Simulation summary

- zircon-type YAsO4 (space group I41/amd): r²SCAN crystal density 4.81 g/cm³, signed distance to the hull of all other phases (positive above) -191 meV/atom, E_coh 5.68 eV/atom [measured: density = 4.85 g/cm³ (chernovite (zircon type))]
- Mg2ZnTeO6 (space group P1): PBE0 V/N 11 Å³ per atom
- defect chalcopyrite ZnGa2S4 (space group I-4), temperature: 300, bands: hse06, carriers: holes, doping: 19: AMSET (r²SCAN's bands fitted to HSE06's, with spin-orbit coupling) polar optical phonon (POP) fraction of intrinsic hole scattering at 300 K 78 %, Fröhlich scattering rate for holes in the pristine material at 300 K 75.7 per ps, Seebeck coefficient calculated with AMSET at 300 K and a hole concentration of 10¹⁹ cm⁻³ 406 uV/K
- S1 Sb1 Y2 (space group R-3m): r²SCAN hyperbolic bandwidth 0.00 eV, chroma C* 9, perceptual lightness L* 59, a* (redness/greenness) 5, b* -8, lowest plasma energy Ep over electric-field directions 3.96 eV